Simulation summary

## α-Al2O3 (space group R-3c), Nb substitutional on Al, charge 0, spin 1, about C3 symmetry, nucleus: Nb with 6 O at 2.04 to 2.13 Å, part of the defect and with the most spin
HSE06 results
remark: transition-metal guests' couplings missed their lab check; much of the isotropic part may be the PAW potential's error; the PAW potential put a test molecule's isotropic part far off; the orbital term is left out, and may be large
smallest-magnitude principal value of the ⁹³Nb hyperfine tensor: -218 MHz
principal component of A(⁹³Nb) with the second-largest absolute value: -218 MHz
principal component of A(⁹³Nb) with the largest absolute value: -336 MHz
core-polarization contribution to the ⁹³Nb isotropic hyperfine coupling constant: -45.1 MHz

## rutile SnO2 (space group P42/mnm), Al on Sn's site next to Nb on Sn's site, charge +1, spin 1/2, about Cs symmetry, nucleus: Nb with 6 O at 1.89 to 2.08 Å, part of the defect, 4.69 Å from the atom with the most spin
HSE06 results
remark: transition-metal guests' couplings missed their lab check
smallest-magnitude principal value of the ⁹³Nb hyperfine tensor: 0.01 MHz
principal component of A(⁹³Nb) with the second-largest absolute value: -0.45 MHz
principal component of A(⁹³Nb) with the largest absolute value: -0.53 MHz
core-polarization contribution to the ⁹³Nb isotropic hyperfine coupling constant: 0.02 MHz